- Fe3Cu4 (R3), +1.5% biaxial strain in the (10-10) plane: DFT (PBEsol) net spin moment 1.0 Bohr magnetons per atom
- Bi2FeScO6 (P4/mmm): SCAN net spin moment 0.2 Bohr magnetons per atom
- LiCoCl₃ (No. 36): HSE06+D3(BJ) net spin moment 0.6 Bohr magnetons per atom
- TiAg2Al (P4/mmm): DFT (PBEsol) net spin moment 0.2 Bohr magnetons per atom